Computed values

ordered BaSe0.8S0.2 [Immm]
functional: HSE06 hybrid DFT
computed E_g (direct): 2.91 eV
bandgap calculated with spin–orbit coupling (SOC): 2.70 eV
computed direct band gap with SOC: 2.85 eV

Rb2PaPuO6 [P4/mmm]
functional: HSE06 hybrid DFT
computed E_g (direct): 2.66 eV